Calculated properties

compound  symmetry  method  result
ZrSc2Ba3S9  P-3m1, trigonal  HSE06  mean density of states in a window of roughly ±0.4 eV centred on EF 0.448 states/eV per atom
Ti5ZrO3  P31m, trigonal  HSE06  average volume per atom 12.6 Å³/atom